Simulation summary

Compound	Space group	Functional	Result
Fr2LiGaF6	P-3m1	r2SCAN shifted to the HSE06 gap	n_⊥c (λ = 589 nm) 1.52; refractive index at 589 nm for light polarized along c 1.53
PbAs4Te7	P-3m1	r2SCAN+rVV10	occupation n_6s per Pb atom 1.9; occupied Pb 6s band center relative to the valence band maximum -7.89 eV; occupation n_6p per Pb atom 1.9; occupied Pb 6p band center relative to the valence band maximum -3.77 eV; occupation n_4s per As atom 1.9; occupied As 4s band center relative to the valence band maximum -10.73 eV
TiAl5	P6322	r2SCAN meta-GGA	worst-axis ρ_0λ 18.7 ×10⁻¹⁶ Ω m²; spin polarization of the current -23 %
ScTi2AlN	P4/mmm	r2SCAN meta-GGA	unscreened intraband plasma energy 3.54 eV; smallest eigenvalue of the unscreened plasma frequency tensor 3.36 eV; lowest-energy plasmon 14.95 eV; fraction of incident sunlight absorbed by an opaque specimen 50 %; T_lum (film thickness 10 nm) 22 %; hyperbolic window width 0.00 eV
AcWO4	C2/c	r2SCAN+U	m_h* (2° from a) 2.7 m0; m* of holes at 2° from the normal to (001) 35 m0
MgPd3Ga	Cmcm	r2SCAN meta-GGA	worst-axis ρ_0λ 13.6 ×10⁻¹⁶ Ω m²
Y3Zn2In4	C2/m	r2SCAN meta-GGA	stiffness coefficient c46 2.5 GPa
KScBr4	C2/c	r2SCAN+rVV10	formation enthalpy -1.94 eV per atom
Rb2Ni3S4	Fmmm	HSE06 hybrid DFT	theoretical E_gap 2.27 eV
La8RuRh5	I-4	r2SCAN meta-GGA	density of electronic states at ε_F 0.49 per eV per atom
ZrFeSi2	Pnma	r2SCAN meta-GGA	average Bader charge of Zr 1.54 e; average Bader charge of Fe -0.65 e; average Bader charge of Si -0.44 e
TlHgCl3	Pnma	r2SCAN+rVV10	electric field gradient V_zz at Tl -3.25 ×10²¹ V/m²; (V_xx − V_yy)/V_zz at the Tl site 0.42
ScHf3Cu2	P4mm	r2SCAN meta-GGA	interband ε_2 at 3 eV 15; interband ε_2 at 5 eV 8.8
HgGaAlSe4	I-4	r2SCAN+rVV10	effective mass of holes in the a–b plane 0.74 m0; m_h* along c 0.79 m0
Cs3NaMn2Cl9	P-3m1	r2SCAN+U+rVV10	⟨V_Bader⟩(Cs) 34.9 Å^3; ⟨V_Bader⟩(Na) 8.6 Å^3; ⟨V_Bader⟩(Mn) 10.4 Å^3; ⟨V_Bader⟩(Cl) 29.5 Å^3
CaBiS2F	P4/nmm	r2SCAN+rVV10 shifted to the HSE06 gap	n(0) 3.33; clamped-ion dielectric permittivity ε(∞) 11.1; refractive index at a wavelength of 589 nm 3.80; long-wavelength refractive-index anisotropy 1.100; 589 nm birefringence 1.486; direct absorption onset at α = 1 μm⁻¹ 1.11 eV
SrZrNi2As2	P63/mmc	r2SCAN meta-GGA	occupation n_4p per As atom 4.2; band center ε_4p − E_F of occupied As states -3.79 eV
C28H26N2O4Ti	C2	r2SCAN+rVV10 shifted to the HSE06 gap	n(0) 1.81; clamped-ion dielectric permittivity ε(∞) 3.28; refractive index at a wavelength of 589 nm 1.87; long-wavelength refractive-index anisotropy 0.119; 589 nm birefringence 0.152; reciprocal dispersive power 17
RhIr2Sn4	R-3m	r2SCAN meta-GGA	density of states at the Fermi energy including spin-orbit interaction 0.38 per eV per atom
LiSr2CeTe4	P2/m	r2SCAN+rVV10	occupied Te 5p band center relative to the valence band maximum -1.99 eV
Ca5ScZn6	Cmmm	r2SCAN meta-GGA	ε_1 at 633 nm -3.4; imaginary permittivity ε″ at 633 nm 9.3
Ba2ZnIn3Al4	P-4m2	r2SCAN meta-GGA	volume per atom 25.6 Å^3/atom
Tl2Ni(H2P2O7)2·2H2O	P-1	r2SCAN+U+rVV10 shifted to the HSE06 gap	direct absorption onset at α = 1 μm⁻¹ 6.15 eV; theoretical excess of the optical onset over the energy gap 0.35 eV; direct absorption onset at α = 10 μm⁻¹ 6.61 eV; α_dir(589 nm) 0.00 per μm; ideal PCE at 0.5 μm absorber thickness (direct transitions only) 0.0 %
Cu2Fe3Nb(PO4)6	P1	r2SCAN+U	modulus of elasticity in shear 46.0 GPa; modulus of elasticity 123 GPa; Poisson's ratio σ 0.33; ρ_calc 3.62 g/cm³; bulk modulus under hydrostatic loading 119 GPa; universal anisotropy 0.75